Computed values

At the HSE06 ΔSCF on r2SCAN+rVV10 geometries level, an N atom (in a molecule with no bond to the surface; bonded to 2 C and Si) of intact adsorbed SiMe2(NMe2)2 on OH-terminated α-cristobalite SiO₂(101) bearing 4.9 single Si–OH groups per square nanometer (at a coverage of 0.61/nm²) (remark: its lab check passed, but had no case like this) shows a N 1s BE (vs. E_vac of the adsorbate-free surface, one-point calibration to experiment) of 403.96 eV.
According to PBEsol ΔSCF on r2SCAN+rVV10 geometries, an N atom (bonded to 2 Ru and Al of the surface) of reacted NF3 (split into N (on Al and Ru) and 3 × F (on Al and Ru)) on bare RuAl(110) (coverage 1.00 per nm²) (remark: its lab check passed, but had no case like this; other products may be lower) has a N 1s core-electron binding energy (CEBE) from EF on a scale anchored to one measured line of 397.27 eV.
At the r2SCAN ΔSCF on r2SCAN+rVV10 geometries level, an N atom (bonded to 2 C and Si, and to Al of the surface) of intact adsorbed trimethyl(pyrrolidino)silane on amorphous Al₂O₃ with 7.2 OH groups/nm² (at a coverage of 0.90/nm²) (remark: its lab check passed, but had no case like this; one small patch, and a learned potential made the glass; the surface is metastable, as it has a lower form; a bond of the surface opens) shows a N 1s BE (vs. E_vac of the adsorbate-free surface, one-point calibration to experiment) of 404.71 eV.
According to HSE06 ΔSCF on r2SCAN+rVV10 geometries, a surface N atom (bonded to Si, and to Ta of the adsorbate; accepting an H bond from N; level with the adsorbate-free surface's top heavy atom) beside the adsorbed product of the step N-TaCl4* + NH3 → N-TaCl3(NH2)* + HCl (earlier: TaCl5 binds at N-H and loses Cl as HCl) on NH₂- and NH-covered beta-phase Si₃N₄(0001) (6.0 and 6.0 per nm², respectively) (at a coverage of 0.67/nm²) (remark: its lab check passed, but had no case like this; the product may have lower forms) has a N 1s BE (vs. E_vac of the adsorbate-free surface, one-point calibration to experiment) of 400.10 eV and a N 1s core-level shift with respect to the substrate line of -0.34 eV.
At the PBEsol ΔSCF on r2SCAN+rVV10 geometries level, a surface N atom (bonded to H and Al, and to Al of the adsorbate; accepting an H bond from N; 0.2 Å below the adsorbate-free surface's top heavy atom) beside the adsorbed product of the step N-H* + N-AlEt2* → (N)2AlEt* + C2H6 (earlier: AlEt3 monomer binds at N-H and loses Et as C2H6) on AlN(10-10) with one NH₂ on each surface Al atom and one H on each surface N atom (at a coverage of 1.08/nm²) (remark: its lab check passed, but had no case like this; the product may have lower forms) shows a N 1s BE (vs. E_vac of the adsorbate-free surface, one-point calibration to experiment) of 400.84 eV and a N 1s core-level shift with respect to the substrate line of -0.11 eV.
At the RPBE ΔSCF on r2SCAN+rVV10 geometries level, an N atom (in C6H19N2Si, which has no bond to the surface; bonded to 2 C and Si) of reacted SiMe2(NMe2)2 (turned into C6H19N2Si (with H from the slab, with no bond to the surface)) on (111) face of TiN with a full O adlayer, one-third H-capped, occupying the positions of the missing next N layer (at a coverage of 1.08/nm²) (remark: its lab check passed, but had no case like this; an idealized termination; other products may be lower; the hole is probably overscreened in this small cell; a charge-transfer final state, so the main line may lie higher) shows a N 1s core-electron binding energy (CEBE) from EF on a scale anchored to one measured line of 400.56 eV and a N 1s core-level shift with respect to the substrate line of 3.34 eV.
According to PBEsol ΔSCF on r2SCAN+rVV10 geometries, an N atom (in N2, which has no bond to the surface; bonded to N; one of 2 alike) of reacted N2O (split into N2 (with no bond to the surface) and O (on Si)) on Si(100)-(2×1) with two Cl atoms per dimer, one at each end (at a coverage of 0.85/nm²) (remark: other products may be lower; less sure, as electrons probably drifted into a level that the hole pulls down; a charge-transfer final state, so the main line may lie higher) has a N 1s BE (vs. E_vac of the adsorbate-free surface, one-point calibration to experiment) of 406.76 eV.
At the r2SCAN ΔSCF on r2SCAN+rVV10 geometries level, an N atom (bonded to H, C and N, and to Ru of the surface) of intact adsorbed 1,2,4-triazole on pristine Ru(0001) (at a coverage of 0.99/nm²) (remark: its lab check passed, but had no case like this) shows a N 1s core-electron binding energy (CEBE) from EF on a scale anchored to one measured line of 400.61 eV.